With GGA-PBE, we obtain for Ge2Sn (P3m1) ((0001) in-plane biaxial strain of -2.25%) (remark: doubtful) a ΔE vs. the undeformed cell of 10.18 meV/atom. With GGA-PBE, we obtain for hafnium germanate (I4_1/a) (uniaxial ε_[110] = +2.25%, ε_⊥ = 0) a ΔE vs. the undeformed cell of 6.141 meV/atom and an axial stress under uniaxial loading (tensile positive) of 8.066 GPa. With MACE-MPA-0+D3(BJ) (machine-learned potential), we obtain for CsBaI3 (Pnma) (under uniaxial strain of -0.75% in the [001] direction) a ΔE vs. the undeformed cell of 0.079 meV/atom and an axial stress under uniaxial loading (tensile positive) of -0.073 GPa. With SevenNet-l3i5 (machine-learned potential), we obtain for InGa5N6 (Cm) ((001) in-plane biaxial strain of -0.5%) a ΔE vs. the undeformed cell of 0.556 meV/atom and a mean in-plane normal stress in the tension-positive convention of -1.438 GPa. With PET-MAD-S 1.6 (machine-learned potential), we obtain for B2 nickel monoaluminide (Pm-3m) (ε_biax = +1.6% in the (110) plane, all other strains zero) a ΔE vs. the undeformed cell of 6.290 meV/atom and a mean in-plane normal stress in the tension-positive convention of 5.162 GPa. With rigid-ion Morse (force field), we obtain for Ba2ZrTiO6 (P4mm) (ε_biax = -3.6% in the (001) plane, all other strains zero) (remark: doubtful) a ΔE vs. the undeformed cell of 52.46 meV/atom and a mean in-plane normal stress in the tension-positive convention of -18.79 GPa. Calculations on Al4GaN5 (R3m) ((0001) in-plane biaxial strain of -1.6%) with PET-MAD-S 1.6 (machine-learned potential) yield a ΔE vs. the undeformed cell of 8.895 meV/atom and a mean in-plane normal stress in the tension-positive convention of -8.499 GPa. With GGA-PBEsol, we obtain for MgCd2SeTe2 (P3m1) (uniaxial ε_[1-100] = -2.4%, ε_⊥ = 0) a ΔE vs. the undeformed cell of 4.243 meV/atom and an axial stress under uniaxial loading (tensile positive) of -1.645 GPa. With MACE-MPA-0+D3(BJ) (machine-learned potential), we obtain for zirconium titanate (I4_1/amd) ((100) in-plane biaxial strain of +1.5%) a ΔE vs. the undeformed cell of 6.615 meV/atom and a mean in-plane normal stress in the tension-positive convention of 5.369 GPa. With GFN1-xTB (tight binding), we obtain for wurtzite gallium arsenide (P6_3mc) (ε_biax = +2.4% in the (0001) plane, all other strains zero) a ΔE vs. the undeformed cell of 11.15 meV/atom and a mean in-plane normal stress in the tension-positive convention of 2.920 GPa. With MEAM (force field), we obtain for NiCu4 (C2/m) (ε_biax = +1% in the (100) plane, all other strains zero) a ΔE vs. the undeformed cell of 2.448 meV/atom and a mean in-plane normal stress in the tension-positive convention of 3.282 GPa. Calculations on B2 MnNi (Pm-3m) (-1.2% biaxial strain in the (110) plane) with MEAM (force field) (remark: not the ground state) yield a ΔE vs. the undeformed cell of 2.599 meV/atom and a mean in-plane normal stress in the tension-positive convention of -3.057 GPa. Calculations on Li2NbBiO6 (R3) ((0001) in-plane biaxial strain of +1%) with CHGNet 0.3.0 (machine-learned potential) yield a ΔE vs. the undeformed cell of 1.027 meV/atom and a mean in-plane normal stress in the tension-positive convention of 1.055 GPa. With PET-OMat-S (machine-learned potential), we obtain for B2Nb2SO7 (Cm) ((010) in-plane biaxial strain of -2%) a ΔE vs. the undeformed cell of 11.46 meV/atom and a mean in-plane normal stress in the tension-positive convention of -9.071 GPa. With PET-OMat-S (machine-learned potential), we obtain for ScGaN2 (Cm) ((001) in-plane biaxial strain of -0.75%) a ΔE vs. the undeformed cell of 0.929 meV/atom and a mean in-plane normal stress in the tension-positive convention of -1.482 GPa. Calculations on CdB2ZrO6 (R-3) ((0001) in-plane biaxial strain of +2%) with MACE-MPA-0 (machine-learned potential) yield a ΔE vs. the undeformed cell of 7.214 meV/atom and a mean in-plane normal stress in the tension-positive convention of 5.026 GPa. Calculations on Sc3InN4 (R-3m) ((0001) in-plane biaxial strain of +1.6%) with PET-MAD-S 1.6 (machine-learned potential) yield a ΔE vs. the undeformed cell of 8.251 meV/atom and a mean in-plane normal stress in the tension-positive convention of 6.926 GPa. Calculations on AuInO2 (R-3m) (under uniaxial strain of -1% in the [11-20] direction) with r²SCAN yield a ΔE vs. the undeformed cell of 0.648 meV/atom and an axial stress under uniaxial loading (tensile positive) of -1.389 GPa. Calculations on high quartz (silica) (uniaxial ε_[1-100] = +4.5%, ε_⊥ = 0) with PET-OMat-S (machine-learned potential) yield a ΔE vs. the undeformed cell of 17.44 meV/atom and an axial stress under uniaxial loading (tensile positive) of 8.850 GPa. Calculations on LaLuSi2O7 (C2) (+6.75% [100]/[010] shear strain) with PET-OMAD-S+D3(BJ) (machine-learned potential) yield a ΔE vs. the undeformed cell of 7.498 meV/atom and a σ_shear of 2.711 GPa. Calculations on Ge3Si3N8 (Cc) (+3% [010]/[001] shear strain) with PET-MAD-S 1.6 (machine-learned potential) yield a ΔE vs. the undeformed cell of 3.429 meV/atom and a σ_shear of 3.220 GPa. With PET-OMAD-S (machine-learned potential), we obtain for bismuth nickelate (R3c) (ε_biax = +1% in the (0001) plane, all other strains zero) a ΔE vs. the undeformed cell of 2.589 meV/atom and a mean in-plane normal stress in the tension-positive convention of 3.665 GPa. With CHGNet 0.3.0 (machine-learned potential), we obtain for Sc2AlIn3N6 (P1) ((010) in-plane biaxial strain of -1.5%) a ΔE vs. the undeformed cell of 2.431 meV/atom and a mean in-plane normal stress in the tension-positive convention of -1.730 GPa. With GGA-PBE, we obtain for Hf3NbO8 (P-4m2) (ε_biax = +1.6% in the (110) plane, all other strains zero) a ΔE vs. the undeformed cell of 6.556 meV/atom and a mean in-plane normal stress in the tension-positive convention of 6.037 GPa. With revPBE+D3(BJ), we obtain for CdHgSSe (R3m) (-1.5% uniaxial strain along [0001]) a ΔE vs. the undeformed cell of 0.937 meV/atom and an axial stress under uniaxial loading (tensile positive) of -0.733 GPa. Calculations on TaNbO5 (P2_1/m) ((001) in-plane biaxial strain of -4.5%) with PET-MAD-S 1.6 (machine-learned potential) yield a ΔE vs. the undeformed cell of 60.47 meV/atom and a mean in-plane normal stress in the tension-positive convention of -18.08 GPa. Calculations on SrCaGaTaO6 (I-4) ((001) in-plane biaxial strain of +1.2%) with GGA-PBEsol yield a ΔE vs. the undeformed cell of 2.536 meV/atom and a mean in-plane normal stress in the tension-positive convention of 3.050 GPa. With PET-OMat-S (machine-learned potential), we obtain for FeCd13 (C2/m) (under uniaxial strain of -1.5% in the [010] direction) a ΔE vs. the undeformed cell of 0.233 meV/atom and an axial stress under uniaxial loading (tensile positive) of -0.228 GPa. Calculations on Mg3Zn5O8 (Cm) ((100) in-plane biaxial strain of -0.75%) with rigid-ion Morse (force field) yield a ΔE vs. the undeformed cell of 0.721 meV/atom and a mean in-plane normal stress in the tension-positive convention of -1.306 GPa. Calculations on ScZnInO4 (R3m) ((0001) in-plane biaxial strain of +0.5%) with rev-vdW-DF2 yield a ΔE vs. the undeformed cell of 0.641 meV/atom and a mean in-plane normal stress in the tension-positive convention of 1.505 GPa. Calculations on Ga2AlB2N5 (Imm2) ((001) in-plane biaxial strain of -3.6%) with rVV10 yield a ΔE vs. the undeformed cell of 32.62 meV/atom and a mean in-plane normal stress in the tension-positive convention of -16.84 GPa. Calculations on In2AlAs2Sb (Imm2) (ε_biax = +2.4% in the (010) plane, all other strains zero) with GGA-PBE yield a ΔE vs. the undeformed cell of 11.88 meV/atom and a mean in-plane normal stress in the tension-positive convention of 2.504 GPa.